First-principles data

A surface Hf atom (bonded to 6 O, and to S of the adsorbate; 1.3 Å below the adsorbate-free surface's top heavy atom) beside reacted EtSH (split into C2H5S (on Hf) and H (on O)) on clean monoclinic HfO2(-111) surface (adsorbed at a surface density of 0.76 × 10¹⁴ per cm²) was studied in r2SCAN ΔSCF on r2SCAN+rVV10 geometries (remark: its lab check passed, but had no case like this; other products may be lower; less sure for a transition metal in a compound), where its core-level Hf 4f7/2 binding-energy shift (relative to the substrate's own line) equals -0.19 eV, its initial-state part of the Hf 4f7/2 shift (relative to the substrate's own line) equals -0.13 eV and its final-state (screening) part of the Hf 4f7/2 shift (relative to the substrate's own line) equals -0.06 eV.
Within HSE06 ΔSCF on r2SCAN+rVV10 geometries, a Hf atom (in C7H11HfN; bonded to N and 5 C, and to 2 O of the surface) of the adsorbed product of the step O-H* + O-Hf(C5H5)(NMe2)2* → (O)2Hf(C5H5)(NMe2)* + HNMe2 (earlier: HfCp(NMe2)3 binds at O-H and loses NMe2 as HNMe2) on am-SiO2 with a surface OH concentration of 4.1 per nm² (adsorbed at a surface density of 0.69 × 10¹⁴ per cm²) (remark: not checked against measurements; one small patch, and a learned potential made the glass; the surface is metastable, as it has a lower form; the product may have lower forms; less sure for a transition metal in a compound) is found to have a core-level Hf 4f7/2 binding-energy shift (relative to Hf bonded to 3 N and 5 C in gaseous HfCp(NMe2)3) of 2.02 eV.